First-principles data

Formula; Symmetry; Case; Functional; Remark; Result
amorphous indium-gallium oxide (2:1 In:Ga); -; "Ga atom (bonded to 5 O; 3.53 Å from the defect) at an O vacancy (charge 0; the missing O was bonded to 2 In and 1 Ga; nearest metals In at 1.7 Å, Ga at 1.9 Å, In at 2.4 Å, In at 3.4 Å and In at 3.4 Å)"; LAK on r2SCAN geometries; "such values missed their lab check; a learned potential made the glass; it may ionize in a larger cell"; gallium-71 quadrupolar coupling C_Q 14.5 MHz
amorphous indium-gallium oxide (1:2 In:Ga); -; Ga atom (bonded to 5 O at 1.82 to 2.16 Å), quenched sample no. 8, free of defects; r²SCAN; "such values missed their lab check; a learned potential made the glass"; "gallium-71 quadrupolar coupling C_Q -27.0 MHz; quadrupolar asymmetry parameter η_Q 0.73"
hydroxylated monoclinic ZrO₂(1̄11) with 4.5 bridging OH/nm²; -; reaction O-H* + TaCl5 → O-TaCl4* + HCl (first ligand exchange), A = 1.33 nm² per surface cell; rev-vdW-DF2//r2SCAN+rVV10; not checked against measurements; "energy change on going from the separated reactants to the separated products -2.08 eV; reaction energy for the lowest-energy site found, between separated reactants and separated products -2.23 eV"
amorphous gallium-zinc oxide (5:1 Ga:Zn); -; "Ga atom (with a share of the trapped electrons; neighbours O at 1.87, 1.90 and 1.91 Å; nearest metal Ga at 2.65 Å; 1.56 Å from the defect) at an O vacancy (charge 0; the missing O was bonded to 3 Ga; nearest metals Ga at 1.5 Å, Ga at 1.6 Å, Ga at 2.2 Å, Ga at 3.1 Å and Zn at 3.5 Å)"; r²SCAN; a learned potential made the glass; defect-induced increase in the s-electron population of the atom's sphere 0.10
reaction Ni(iPr-dad)2(g) + 12 HCOOH(g) → Ni(s) + 4 HCN(g) + 24 CO(g) + 26 H2(g); -; iPr-dad: 1,4-diisopropyl-1,4-diazabutadiene; rev-vdW-DF2; this method missed its lab check, putting depositions too far uphill; "ΔE_el for the reaction 39.52 eV; Δ_rG at 200 °C, p_i = 1 bar for every gas 5.25 eV; Δ_rG at 300 °C, p_i = 1 bar for every gas -0.46 eV; Δ_rG at 400 °C, p_i = 1 bar for every gas -6.22 eV"
Cl⁻ attack on a MoO₂(OH)-OMoO₂OH cluster representing MoO₃ with Mo–O bond rupture in aqueous medium; -; explicit solvation by 3 further H2O, 1 mol dm⁻³ etchant, mechanism in which the metal first coordinates the new ligand; ωB97M-V/C-PCM//B3LYP-D4; "this method missed its lab check; includes the metal's uptake of water; the metal may hold too few waters; forms with a further bridge, which can be much lower, were left out"; "Gibbs free energy of the reactant complex relative to the separated reactants at 25 °C -45.8 kJ/mol; Gibbs free energy of the first transition state (Mo-Cl bond formation) relative to the separated reactants at 25 °C -37.6 kJ/mol; Gibbs free energy change from the separated reactants to the bond-intact intermediate bearing a new non-water ligand on the metal center at 25 °C -43.6 kJ/mol; ΔG of the product complex vs. separated reactants (25 °C) -16.5 kJ/mol"
amorphous indium-gallium oxide (1:5 In:Ga); -; "O atom (bonded to 1 In and 2 Ga; 2.16 Å from the defect) at interstitial H (charge -1; as H on metal; nearest metals Ga at 1.5 Å, Ga at 2.2 Å, Ga at 2.6 Å, Ga at 3.2 Å and Ga at 3.3 Å)"; HSE06 on r2SCAN geometries; "such values missed their lab check; a learned potential made the glass; usually not the lowest form at this charge"; electric quadrupole coupling constant C_Q of the O-17 nucleus 6.10 MHz
5 Ti(C₆H₆)₂ + 3 SiCl₄ + 6 H₂ → Ti₅Si₃ + 10 C₆H₆ + 12 HCl (Ti₅Si₃ solid, all other species gaseous); -; -; ωB97M-V with measured sublimation enthalpies and rev-vdW-DF2's formation energy of the solid; this method missed its lab check; reaction enthalpy at 298 K -1.17 eV
MgO; Fm3̄m; titanium–vacancy complex (TiMg–VMg), charge +1, spin 1/2, about Cs symmetry, nucleus: O with 5 Mg at 2.12 to 2.23 Å, with the most spin; HSE; HSE06, which gave the structure, may spread the hole too far; p-projected spin magnetization within the atom's PAW sphere 0.619 electrons
N(CH₃)₂ on RuAl(110) with mixed Al/Ru termination; -; in-plane cell area 1.01 nm²; RPBE//rev-vdW-DF2; not checked against measurements; "adsorbate formation energy, averaged over all adsorbates at 1.0/nm², with respect to CH₄(g), NH₃(g) and H₂(g) 2.53 eV; adsorbate formation energy, averaged over all adsorbates at 2.0/nm², with respect to CH₄(g), NH₃(g) and H₂(g) 2.56 eV; adsorbate formation energy, averaged over all adsorbates at 3.0/nm², with respect to CH₄(g), NH₃(g) and H₂(g) 2.62 eV; adsorbate formation energy, averaged over all adsorbates at 3.9/nm², with respect to CH₄(g), NH₃(g) and H₂(g) 2.69 eV; adsorbate formation energy, averaged over all adsorbates at 4.9/nm², with respect to CH₄(g), NH₃(g) and H₂(g) 2.82 eV; adsorbate formation energy, averaged over all adsorbates at 5.9/nm², with respect to CH₄(g), NH₃(g) and H₂(g) 3.33 eV"
YAG (Y3Al5O12); Ia-3d; Ir on Al's site, on the 16a site with 6 O neighbours at a mean 1.92 Å; r2SCAN with HSE06 band edges; "spin-orbit coupling matters here, and is left out; less sure for a partly filled d or f shell; an unsure finite-size correction; the carriers may be the host's own; a charge may not be stable; the host's gap may be too narrow"; "(3+/2+) triple donor level above the valence band 0.64 eV; (3+/2+) triple donor level below the conduction band 5.61 eV; (2-/4-) transition level above the valence band 5.89 eV; (2-/4-) transition level below the conduction band 0.37 eV"
missing As atom near the interface of an Al₂O₃ film on In₀.₅Ga₀.₅As(110); -; In₀.₅Ga₀.₅As side of interface 1 (upper (110) face, against Al₂O₃), 3.1 Å deep, coordinated by 2 Ga + 2 In; HSE; "one site in one model; one charge is only metastable; includes a wider rearrangement of the stack; not converged with the cell's size; this method missed its lab check"; "E(-1/-3) − E_V, with E_V of amorphous Al₂O₃ 5.13 eV; trap level (-1/-3) below E_C of a-Al₂O₃ 0.30 eV; thermodynamic charge transition level ε(-2/-3) referenced to the In₀.₅Ga₀.₅As valence band maximum 1.00 eV; (-2/-3) charge transition level below the CBM of In₀.₅Ga₀.₅As -0.49 eV; E(-2/-3) − E_V, with E_V of amorphous Al₂O₃ 5.08 eV; trap level (-2/-3) below E_C of a-Al₂O₃ 0.36 eV"